Computed values

[PET-MAD] sudburyite (PdSb) (P63/mmc), (10-10) surface: machine-learned force field (MLFF) energy of side-by-side CH4 dissociation products at MLFF-optimized geometries = 1.92 eV